Computed values

[r²SCAN] PtLa₂As (space group I4₁/amd, #141): magnetic moment per atom = 0.00 μ_B/atom
[r²SCAN] O2-lithium cobalt oxide: magnetic moment per atom = 0.00 μ_B/atom